| Crystal | Space group | Case | Theory | Remark | Result |
|---|---|---|---|---|---|
| rhombohedral LaAlO3 | R-3c | F on O's site, with the pure elements as reservoirs | DFT-HSE06 | not checked against measurements | formation energy with the Fermi level at midgap -0.79 eV; defect charge state q (EF at midgap) 1 e; formation energy at the VBM for charge state +1 -3.53 eV |
| zinc telluride (ZnTe) | - | Ar interstitial (Ar_i), chemical potentials referenced to the elemental phases | r2SCAN+rVV10 with HSE06 band edges | a lower state may be missing; not checked against measurements | formation energy with the Fermi level at midgap 2.83 eV; defect charge state q (EF at midgap) 0.00 e |